Simulation summary

We ran optPBE-vdW on Y3MnAl3Sn2 intermetallic (space group P-62m) and found that its ΔH_f is -0.54 eV/atom.
When PbHfSe3 (space group Amm2) is calculated with DFT (PBEsol), the ΔH_f is -0.80 eV/atom.
We ran rev-vdW-DF2 on TaW3Se8 (space group P-6m2) and found that its V/N is 21.0 A^3/atom.
When Al3 Ga3 S6 Se2 Te1 (space group Cm) ((001)-plane biaxial strain: +3%, cell clamped out of plane) is calculated with HSE06 hybrid DFT, the theoretical energy gap is 1.50 eV.
We ran vdW-DF-cx on Au2ZnSiSeTe3 (space group P1) (remark: doubtful: it includes the strain energy of another functional's geometry) and found that its ΔH_f is 0.10 eV/atom.
When K4InBrCl4 (space group Cm) (-2.4% biaxial strain in the (001) plane) is calculated with r2SCAN meta-GGA, the V/N is 31.4 A^3/atom.
When SO2Cl2 (sulfuryl chloride) (space group Fdd2) (under 4 GPa pressure) is calculated with ωB97X, the theoretical minimum direct energy gap is 11.18 eV.
We ran DFT-LDA on Bi1 S3 Sb1 Se2 Sn2 (space group Cm) and found that its V/N is 25.7 A^3/atom.
When KCN (potassium cyanide) (space group R3m) (under 5 GPa pressure) is calculated with TPSS, the hole effective mass (harmonic mean over directions) is 3.333 m_e.
We ran HSE06+D3 on C2H4N2Se2 (space group P2_1/c) and found that its crystallographic density D_x is 2.557 g cm⁻³, its average nearest-neighbor distance ⟨d_NN⟩ is 1.205 Å, its lattice parameter along the a axis is 4.173 Å, its b is 8.346 Å, its c-axis length is 8.372 Å and its lattice angle β of the conventional cell is 107.6 °.
When VSeSN3Cl2 (space group P-1) is calculated with rev-vdW-DF2, the ΔH_f is -0.30 eV/atom.
We ran HSE06 hybrid DFT on titanium molybdenum rhenium sulfide (TiMoReS6) (space group Cm) and found that its theoretical energy gap is 0.00 eV.
When Pt2 Se3 Ta1 Te3 (space group P3m1) is calculated with rev-vdW-DF2, the theoretical energy gap is 0.00 eV.
When Al4 As4 S1 Zn1 (space group R3m) ((0001)-plane biaxial strain: -3.6%, cell clamped out of plane) is calculated with GW (G0W0 from r2SCAN), the theoretical energy gap is 1.87 eV.
When ordered Hf0.5Zr0.5SiC2 (space group P3m1) ((0001) biaxial strain, ε = +4.5%) is calculated with ωB97X, the theoretical minimum direct energy gap is 6.503 eV and the median energy of optical transitions is 10.47 eV.
We ran rev-vdW-DF2 on Mn2Fe5Co3 intermetallic (space group P2/m) (remark: doubtful) and found that its electronic density of states near the Fermi level (within about 0.2 eV) is 1.438 states/eV per atom, its spin polarization near the Fermi level is 9.10 % and its max. atomic spin moment m_s is 1.789 Bohr magnetons.